the reaction Ru(CH2CHCHCH2)(CO)3* → Ru(CO)3* + CH2CHCHCH2* on Ru(0001) precovered with 7.5 NH per nm², 1.59 nm² cell | rev-vdW-DF2 (remark: this method missed its lab check on clean surfaces' barriers; the layer has a lower arrangement that the search missed; no saddle, and the path may rise further) | maximum energy along the proposed reaction path, relative to the gas-phase reactant -1.68 eV
elementary step HI_ad → H_ad + I_ad on the Ir(111) surface in the presence of 2.9 coadsorbed CH<sub>2</sub>CHCH<sub>2</sub> per nm², 1.03 nm² surface supercell | r2SCAN+rVV10//rev-vdW-DF2 (remark: the same calculation in rev-vdW-DF2 missed its lab check on clean surfaces' barriers; any barrier to entering the layer is left out; no saddle, as the path falls straight to the products) | maximum energy along the proposed reaction path, relative to the gas-phase reactant -0.72 eV